{"formula": "an As dangling bond (backed by two Ga and one Al) near the interface of Al2O3 on As-terminated GaAs(001)", "case": "1.0 Å into the GaAs from interface 2, the lower As-terminated (001) face of GaAs against Al2O3, total charge 0, reaction: As-H + H′2 → As-H′ + HH′", "xc": "RPBE", "remark": "one path at one site in one model; not checked against measurements", "activation energy of the forward reaction [eV]": 1.49, "reverse barrier [eV]": 1.66, "ΔE_rxn [eV]": -0.17}
{"formula": "monoclinic Ga2O3", "case": "complex formed by an O self-interstitial and Zr at the Ga position (O_i–Zr_Ga), charge +1, on the Ga site with 6 O at 1.94 to 2.07 Å and the O site with 3 Ga at 1.84 to 1.94 Å, atom: Zr with 7 O at 2.04 to 2.21 Å, part of the defect", "xc": "DFT (r2SCAN)", "net Bader charge on Zr in the ground state [e]": 2.66}
{"formula": "bare GaN(10-10) surface", "case": "reaction NH3(g) → NH2* + H* (dissociative adsorption; NH2 goes to the Sc atom and H to the N atom) at two bonded surface atoms (bare Sc and bare N), 1.32 nm² supercell", "xc": "r²SCAN+rVV10", "remark": "this method missed its lab check on barriers", "surface reaction barrier from the adsorbed reactant, E_act [eV]": 0.75, "transition state energy with respect to the isolated reactants [eV]": -0.83, "reverse barrier [eV]": 1.00}
{"formula": "h-BN", "sg": "P63/mmc", "case": "O on N's site next to Si on B's site, at the measured lattice, charge -2, atom: O with 2 B at 1.35 to 1.52 Å, part of the defect", "xc": "DFT (r2SCAN)", "net Bader charge on O in the ground state [e]": -1.59}